Calculated properties

Calculations on the Na–vacancy complex (NaMg–VMg) in periclase (magnesia) (charge 0, spin 3/2, about Cs symmetry, nucleus: O with 6 Mg at 2.07 to 2.14 Å, 2.8 Å from the atom with the most spin) with HSE06 hybrid DFT yield a ¹⁷O principal hyperfine coupling constant (smallest in magnitude) of 1.20 MHz, a ¹⁷O A-tensor eigenvalue of intermediate magnitude of 1.25 MHz, an oxygen-17 hyperfine interaction tensor eigenvalue farthest from zero of -9.36 MHz and a core-polarisation term of the isotropic ¹⁷O HFCC of 2.91 MHz.